DFT results

## NbMoSe4, sheet
r2SCAN results
density of states N(E) averaged over approximately E<sub>F</sub> ± 0.2 eV: 0.534 states/eV per atom